Calculations on RbKF₂ [#194] with r2SCAN+rVV10 yield a magnetization M of 0.0 Bohr magnetons per atom.
With r2SCAN+rVV10, we obtain for NH₄Mo₃S₆·NH₃ [#6] (remark: the magnetic order is undecided) a magnetization M of 0.0 Bohr magnetons per atom.
Calculations on InAlF₆ [#225] with DFT-r2SCAN yield a magnetization M of 0.0 Bohr magnetons per atom.
With DFT-HSE06, we obtain for NaBiO3 [P-31c] a magnetization M of 0.0 Bohr magnetons per atom.